Computed values

Compound & Symmetry & Case & Method & Remark & Result \\
\hline
Li2SnF6 & P42/mnm & (001) surface, 4.6 Å film & HSE06 hybrid DFT & - & electron affinity 2.3 eV \\
Ba$_3$In$_2$O$_5$Cl$_2$ & I4/mmm, no. 139 & Cl-site S, substituted fraction x = 1/4 & rev-vdW-DF2 & doubtful: the moment doesn't fit the electron count, so bands are partly filled on this k-mesh & theoretical widest gap in the density of states around E$_F$ 1.710 eV; theoretical E$_{LUMO}$ − E$_{HOMO}$ 0.000 eV \\
TlCdFBr$_2$ & P2$_1$/m, no. 11 & - & HSE06 hybrid DFT & - & theoretical bandgap energy 4.2 eV \\
TaFe$_4$Au & F$\bar{4}$3m, no. 216 & Au-site Zn, substituted fraction x = 1/4 & PBEsol+DMFT & - & largest local d moment surviving at long times in the paramagnet 1.403 μB; largest instantaneous d-shell magnetic moment 2.176 μB \\